First-principles data

Task: estimate the PBEsol result for Sn3SiGe4 (space group Cm, monoclinic) (uniaxial [010] strain of -2.25%, laterally clamped).
Answer: density of states within about 0.2 eV of the Fermi level 0.124 states/eV per atom, energy relative to the unstrained cell 4.318 meV/atom and uniaxial stress, positive in tension -2.157 GPa

Task: estimate the PBE+D3(BJ) result for TiMoSe2O2 (space group P-6m2, hexagonal).
Answer: density of states within about 0.2 eV of the Fermi level 0.617 states/eV per atom

Q: What does PBEsol give for CsBiO3 (cesium bismuth oxide) (space group Pm-3m, cubic) (same cell size and shape as RbBiO3) (remark: doubtful)?
A: The density of states within about 0.2 eV of the Fermi level is 0.505 states/eV per atom.

Q: What does PBEsol give for LaCoAs3 (lanthanum cobalt arsenide) (space group C2/m, monoclinic)?
A: The density of states within about 0.2 eV of the Fermi level is 0.538 states/eV per atom, the spin polarisation near the Fermi level is -18.37 % and the largest spin moment on one atom is 0.450 μB.

Q: What does WC give for collapsed tetragonal Ca122 (space group I4/mmm, tetragonal) (biaxially strained by -1.6% in the (110) plane)?
A: The density of states within about 0.2 eV of the Fermi level is 0.485 states/eV per atom.

Q: What does RPBE give for the W-Mo compound WMo2 (space group Fmmm, orthorhombic) (biaxially strained by -0.75% in the (001) plane)?
A: The density of states within about 0.2 eV of the Fermi level is 0.541 states/eV per atom and the mean Fermi velocity is 7.661 10⁵ m/s.

Task: estimate the PBEsol result for Ce2RuAlO6 (cerium ruthenium aluminum oxide) (space group P4/mmm, tetragonal) (5 GPa).
Answer: density of states within about 0.2 eV of the Fermi level 1.300 states/eV per atom, spin polarisation near the Fermi level 81.77 % and largest spin moment on one atom 0.787 μB

Task: estimate the SCAN result for Nb2Cr2CN (space group P4mm, tetragonal) (uniaxial [100] strain of -1.5%).
Answer: density of states within about 0.2 eV of the Fermi level 0.382 states/eV per atom

Q: What does optB88-vdW give for LiMgSb (lithium magnesium antimonide) (space group P4/nmm, tetragonal)?
A: The density of states within about 0.2 eV of the Fermi level is 0.182 states/eV per atom, the shear modulus (Hill average) is 26.27 GPa, the Young's modulus (Hill average) is 64.46 GPa, the elastic constant C11 is 78.55 GPa, the elastic constant C12 is 24.79 GPa and the elastic constant C13 is 20.90 GPa.

Q: What does revPBE give for C15 MgZn2 (biaxially strained by -2% in the (001) plane)?
A: The density of states within about 0.2 eV of the Fermi level is 0.233 states/eV per atom.

Task: estimate the PBEsol result for Au5Sn (space group R32).
Answer: density of states within about 0.2 eV of the Fermi level 0.276 states/eV per atom

Q: What does AM05 give for the Ti-Cu compound TiCu (space group P-6m2, hexagonal)?
A: The density of states within about 0.2 eV of the Fermi level is 1.060 states/eV per atom and the mean Fermi velocity is 2.943 10⁵ m/s.